DFT results

Calculations on an SnS-type monolayer of SnTe (at +1% biaxial strain, relaxed from a polar start) with r²SCAN+rVV10 (remark: not checked against measurements) yield a minimum Sn–Te distance for 5-fold coordinated Sn of 2.90 angstrom and a max. Sn-Te distance (Sn CN = 5) of 3.45 angstrom.